- Cd1 Hg1 S1 Se1 (space group R3m), superlattice, 1/1 stacking: r2SCAN theoretical band gap 0.00 eV
- Ga1 Hf2 Ni2 Pd2 Zn1 (space group P-4m2), superlattice, 2/2 stacking: HSE06 theoretical band gap 0.00 eV
- B3 Nb2 (space group Cmcm): LAK theoretical band gap 0.00 eV
- Al1 Fe1 P1 Ru1 (space group Pmm2), superlattice, 2/2 stacking: r2SCAN (remark: doubtful) theoretical band gap 0.00 eV
- Pb1 Sn1 Te2 (space group P4/nmm), superlattice, 2/2 stacking: HSE06 theoretical band gap 0.67 eV
- Bi1 Er2 Se1 (space group R-3m): HSE06 theoretical band gap 0.00 eV
- Fe3 Nb2 Pt3 (space group Pmmm): r2SCAN theoretical band gap 0.00 eV
- Pt3 Ta1 (space group P-6m2): HSE06 theoretical band gap 0.00 eV